DFT results

Calculations on bis(ethylcyclopentadienyl)ruthenium adsorbed on a full inhibitor layer of butylphosphonic acid (bound by BuPO3H2 → PC4H10O3* + ½ H2; 5.4 per nm²) on bare W(110) surface (cell footprint 1.48 nm², gas pressure set to 10 Pa) with transition-state theory on optB88-vdW//r²SCAN+rVV10 (remark: not checked against measurements; with estimated vibrations) yield a log10 of the equilibrium fractional coverage by the intact molecule, ignoring reactions (250 °C) of -8.0. Calculations on the reaction CH3CHO* → CH3CO* + H* on Ru/Si-terminated CsCl-type RuSi(110) with optB88-vdW//rev-vdW-DF2 (remark: the same calculation in rev-vdW-DF2 missed its lab check) yield an activation barrier from the adsorbed reactant of 0.55 eV and an energy of the transition state relative to the gas-phase reactant of -0.30 eV. With r²SCAN+rVV10, we obtain for the etch step SOCl2(g) → Cl (on 3 Mo) + SOCl (near the surface, with no covalent bond to it) (SOCl2 breaking its S-Cl bond) on monolayer MoS2, with one top S in 16 missing (1.40 nm² cell) (remark: its k-points omit Γ, so the gap may be too wide) a highest occupied level of the slab (before the step, relative to vacuum) of -6.07 eV and a lowest unoccupied level of the slab (before the step, relative to vacuum) of -4.85 eV. With r²SCAN+rVV10, we obtain for one Pd adatom on 6% biaxially tensile-strained free-standing monolayer 1H-MoS$_2$ with two S vacancies, one on each face, as near as they can be (adsorbed state, relaxed) (remark: this method missed its lab check) a distance from the sheet's mid-plane of 1.66 Å.